## amorphous HfO2 with 6.7 OH/nm², reaction O-H* + Hf(NMe2)4 → O-Hf(NMe2)3* + HNMe2 (Hf(NMe2)4 = tetrakis(dimethylamido)hafnium) at a full inhibitor layer of pyrrole (bound by pyrrole + OH* → C4H4N* + H2O; 3.3 per nm²), less one molecule per cell,, in-plane cell area 1.19 nm²
r²SCAN+rVV10 results
remark: not checked against measurements; one patch of a glass that a learned potential made
energy change of reaction from isolated reactants to adsorbed products: -2.44 eV
net reaction energy with reactants and products at infinite separation: -0.99 eV

## a-SiO2 substrate with 4.1 Si-CH3 sites per square nanometre, (dimethylamino)trimethylsilane adsorbed, in-plane cell area 1.45 nm²
transition-state theory on optB88-vdW//r²SCAN+rVV10 results
remark: not checked against measurements; one patch of a glass that a learned potential made; the slab may have a lower form
Arrhenius activation energy of molecular desorption at 250 °C: 0.74 eV
150 °C rate constant for desorption as the intact molecule, as log10(k/s⁻¹): 8.3
250 °C rate constant for desorption as the intact molecule, as log10(k/s⁻¹): 10.0
350 °C rate constant for desorption as the intact molecule, as log10(k/s⁻¹): 11.2
450 °C rate constant for desorption as the intact molecule, as log10(k/s⁻¹): 12.0

## the gas-phase ion-pair formation e⁻ + CFCl2Br → CCl2Br⁺ + F⁻ + e⁻
PBE0-D3(BJ)//ωB97X-D3(BJ) results
remark: not checked against measurements
0 K thermochemical threshold energy: 9.07 eV

## formation of the F⁺ fragment ion from gaseous C2F3Br⁺ by neutral loss of CFBrCF, parent molecule: bromotrifluoroethylene
ωB97M-V//ωB97X-D3(BJ) results
remark: not checked against measurements
energy of dissociation at 0 K: 13.50 eV

## aqueous complexation reaction [Ru(H2O)6]³⁺ + C9H6NO⁻ = [Ru(C9H6NO)(H2O)4]²⁺ + 2 H2O, ligand, in any protonation state: 8-hydroxyquinolinate
ωB97M-V/SMD//B3LYP-D4 with 12 explicit outer waters results
remark: this method missed its lab check; the method's mean absolute error on like measurements is 1.8 log units
log10 of the stability constant at 25 °C: 19.7
ΔrG⦵(25 °C): -112.4 kJ/mol

## a-GaZnO (Ga:Zn = 1:5), Zn atom (neighbours O at 1.93, 1.94 and 2.00 Å; nearest metal Zn at 2.88 Å; 1.99 Å from the defect) at an O vacancy holding one H (charge 0; as H on metal; the missing O was bonded to 1 Ga and 3 Zn; nearest metals Ga at 1.7 Å, Zn at 2.0 Å, Zn at 2.0 Å, Zn at 2.2 Å and Zn at 3.1 Å)
LAK on r²SCAN geometries results
remark: not checked against measurements; a learned potential made the glass; the isotropic part lacks core polarization; this form is never the stable one in HSE06
isotropic HFCC of ⁶⁷Zn: 90.0 MHz
smallest-magnitude principal value of the ⁶⁷Zn hyperfine tensor: 80.0 MHz
intermediate-magnitude principal value of the ⁶⁷Zn hyperfine tensor: 84.0 MHz
⁶⁷Zn hyperfine principal value (largest in magnitude): 108 MHz

## C49 TiSi2, cell edges ordered a < c < b
r²SCAN + Boltzmann transport with electron-phonon scattering results
remark: this method missed its lab check on Hall coefficients for a constant mean free path; so anisotropic that a polycrystal's value can lie far from the mean
ordinary low-field Hall coefficient RH for B ∥ a at 295 K (negative for electrons): -14.7 ×10⁻¹⁰ m³/C
low-field ordinary Hall constant at 295 K for a field applied along the b direction (positive if hole-like): -0.601 ×10⁻¹⁰ m³/C
ordinary Hall coefficient R0 in the low-field limit (T = 295 K, H ∥ c, negative for electrons): -5.24 ×10⁻¹⁰ m³/C
ordinary Hall effect (OHE) coefficient averaged over orientations at 295 K (weak field, negative for electrons): -6.86 ×10⁻¹⁰ m³/C
μ_Hall (295 K, e-ph scattering only, from direction-averaged quantities): 40 cm2/V·s

## monolayer SnSe2 on a polar monolayer of α-In2Se3-type Ga2Se3, 1×1 on 1×1 cells, the polar layer strained to fit
r²SCAN+rVV10 results
remark: not checked against measurements
biaxial strain of the α-In2Se3-type Ga2Se3 layer: 1.04 %
biaxial strain ε applied to the SnSe2 layer: 0.00 %

## the gas-phase dissociative electron attachment e⁻ + AsMe2(NCO) → AsMe(NCO) + CH3⁻
CCSD(T)//ωB97X-D3(BJ) results
remark: not checked against measurements
0 K thermochemical threshold energy: 2.67 eV

## gas-phase dissociative electron attachment e⁻ + NMe2Pr → CH3NCH2CH2CH3⁻ + CH3, parent molecule: N,N-dimethylpropylamine
r²SCAN-D4//ωB97X-D3(BJ) results
remark: not checked against measurements
0 K thermochemical threshold energy: 2.30 eV

## amorphous InGaZnO_x (In/Ga/Zn molar ratio 1/2/1), O atom (bonded to 4 In; 3.60 Å from the defect) at interstitial H (charge +1; as a hydroxyl; nearest metals Ga at 2.4 Å, Zn at 2.7 Å, In at 2.7 Å, Ga at 2.8 Å and In at 3.0 Å)
HSE06 on r²SCAN geometries results
remark: such values missed their lab check; a learned potential made the glass
nuclear quadrupole coupling constant C_Q of ¹⁷O: 2.34 MHz

## interstitial O in amorphous InGaZnO4 of low density (5.24 g/cm³), at a site where it rests at charge 0 as a peroxide ion, with O bonded to Ga at 1.93 Å, Zn at 2.25 Å, In at 2.48 Å, and O bonded to Zn at 2.11 Å, In at 2.15 Å, Zn at 2.38 Å, Fermi level at the conduction band minimum, against ½O2
DFT (r2SCAN) results
remark: a learned potential made the glass; not checked against measurements, and a related check on crystals missed; one site in one model
ΔEf (charge 0): 0.62 eV
ΔEf (charge -2): -1.28 eV

## wurtzite AlN containing 8.33 at.% neodymium relative to total cations, stress-free, Al44Nd4N48 SQS supercell, one configuration
r²SCAN+rVV10 results
remark: this method missed its lab check
electromechanical coupling factor kt²: 6.7 %

## amorphous InGaZnO_x (In/Ga/Zn molar ratio 1/1/2), O atom (bonded to 2 In and 2 Zn at 1.94 to 2.07 Å), defect-free, melt-quenched sample 4
DFT (r2SCAN) results
remark: such values missed their lab check; a learned potential made the glass
nuclear quadrupole coupling constant C_Q of ¹⁷O: -1.50 MHz
ηQ: 0.73

## NiAl (Pm-3m), under (112)[-1-11] shear, all other stress components relaxed
DFT (r2SCAN) results
lowest vibrational frequency of a small supercell strained 35% in shear (rigid translations removed, imaginary shown as negative): 2.85 THz

## Ti2InC MAX phase
RPBE results
remark: not checked against measurements
AFS (sum of spin-up and spin-down): 14.8 Å⁻²
average Fermi velocity: 4.86 ×10⁵ m/s
density of states at the Fermi level: 0.309 states/(eV atom)

## CoSi2 (Fm-3m), Zn on Co's site
DFT (r2SCAN) results
relaxation volume in a 192-site supercell: 7.2 Å³
nearest defect atom–Si distance: 2.44 Å
Bader charge of the Zn defect atom: -0.50 e

## short-circuited Ir/o-HfO2/Ir heterostructure (polar Pca2_1 phase, all layers (111)-oriented), 6 cation planes thick, fcc Ir strained to fit the film, abrupt single-domain model, polarization counted from cubic fluorite, planes counted from the interface that the polarization points away from
r²SCAN+rVV10 results
remark: not checked against measurements
mean QTAIM charge of the cations in cation plane 1: 2.60 e
mean QTAIM charge of the cations in cation plane 2: 2.66 e
mean QTAIM charge of the cations in cation plane 3: 2.66 e
mean QTAIM charge of the cations in cation plane 4: 2.66 e
mean QTAIM charge of the cations in cation plane 5: 2.66 e
mean QTAIM charge of the cations in cation plane 6: 2.55 e

## bare Pt(111), O atom (in O3Ru; bonded to Ru) of the adsorbed product of the step RuO4 → RuO3* + O*, coverage 0.94 per nm²
r²SCAN ΔSCF on r²SCAN+rVV10 geometries results
remark: not checked against measurements; the program warned about the relaxation's electronic state; the product may have lower forms
ΔBE(O 1s) vs. O bonded to Ru in RuO4(g) (adsorbate-free surface work function Φ added): -4.24 eV
O 1s BE shift, initial-state part (adsorbate-free surface WF added, reference: O bonded to Ru in gas-phase RuO4): -0.63 eV
final-state relaxation contribution to the O 1s chemical shift from oxygen bonded to ruthenium in the free RuO4 molecule, vacuum-referenced by adding the adsorbate-free surface's work function: -3.61 eV

## 6-atom tungsten nucleus on the surface of monolayer MoS2, lowest-lying isomer found, unreacted with the support
r²SCAN+rVV10 results
remark: this method missed its lab check; rests on an intact structure that is metastable against reacting with the surface
energy released per atom when isolated adatoms aggregate into the cluster (positive if exothermic): 3.22 eV
E/atom above the bulk metal: 3.21 eV
Eb/n relative to isolated gas-phase atoms (positive = bound): 5.14 eV
energy to split into supported clusters of 4 and 2 atoms: 5.83 eV
energy to split into supported clusters of 3 and 3 atoms: 7.22 eV

## PtAl (P213), free-standing (111) nanofilm (thickness 1.13 nm), thickness: 16 atomic layers, surfaces: nonequivalent, top termination: Pt, cut 0.87 Å above the next Al layer
DFT (r2SCAN) results
geometry-optimised interlayer separation (layers 1 and 2 from the top): 0.597 Å
geometry-optimised interlayer separation (layers 2 and 3 from the top): 0.808 Å
geometry-optimised interlayer separation (layers 3 and 4 from the top): 0.978 Å

## C15 Al2Sc (Fd-3m), (001) top surface, current in that plane and perpendicular to [110], single crystal with fully diffuse surfaces
r²SCAN + a Boltzmann size-effect model results
remark: not checked against measurements; its bulk resistivity comes from a calculation that missed its lab check
resistivity at 295 K for a film thickness of 5 nm: 27.3 μΩ·cm
resistivity at 295 K for a film thickness of 10 nm: 22.0 μΩ·cm
resistivity at 295 K for a film thickness of 20 nm: 18.9 μΩ·cm

## the gas-phase addition MoO2Br2 + SiH2Cl2 → MoO(SiH2ClO)Br2Cl
ωB97X-D3(BJ) results
Si···Cl separation in the product after cleavage of this bond: 4.81 Å
Mayer bond order between the formerly bonded Si and Cl atoms in the product: 0.00
distance between the newly bonded Mo and Cl atoms in the product: 2.27 Å
Mayer bond order of the new Mo-Cl bond in the product: 1.10
distance between the newly bonded Si and O atoms in the product: 1.66 Å
Mayer bond order of the new Si-O bond in the product: 1.01

## L12 Ag3In, single-crystalline, (110) top surface, in-plane current with I ⟂ [001], specularity parameter p = 0 at all surfaces
r²SCAN + a Boltzmann size-effect model results
remark: not checked against measurements; its bulk resistivity comes from a calculation that missed its lab check
square-wire resistivity at 295 K and 5 nm linewidth: 22.4 μΩ·cm
square-wire resistivity at 295 K and 10 nm linewidth: 14.2 μΩ·cm
square-wire resistivity at 295 K and 20 nm linewidth: 9.92 μΩ·cm